At the r2SCAN+rVV10 level, the reaction Ge-Se + H2O → Ge-OH + H-Se of one molecule with one Ge-Se bond in GeSe2 (amorphous) (at one 2.4 Å bond picked for a low product, with the attacked Ge bonded to 4 Se, and the leaving Se to 1 Se and 1 Ge at an angle of 108° to the bond) (remark: a learned potential made the glass; a higher saddle may lie on the way) shows a transition-state ΔZPE with respect to the free molecule and the bare glass of 0.04 eV.
At the r2SCAN+rVV10 level, the reaction Si-O + HBr → Si-Br + H-O of one molecule with one Si-O bond in amorphous SiO2 with one OH group per six Si atoms (Si36O75H6 model) (for one 1.63 Å Si–O bond chosen for its low-energy transition state, attacked Si coordinated by 4 O, leaving O by 2 Si, Si–O–Si angle 136°) (remark: the glass is a bond-switching model; rough, as the saddle's unstable mode wasn't resolved) shows a transition-state ΔZPE with respect to the free molecule and the bare glass of 0.05 eV.
According to r2SCAN+rVV10, the reaction In-O + NH3 → In-NH2 + H-O of one molecule with one In-O bond in InGaZnO4 (amorphous) (one typical reaction site, bond length 2.14 Å, first shell of the attacked In: 6 O, of the leaving O: 1 Ga and 2 In at 120° and 131° to the bond) (remark: a learned potential made the glass; other bonds change too; rough, as the saddle's unstable mode wasn't resolved) has a transition-state ΔZPE with respect to the free molecule and the bare glass of 0.05 eV.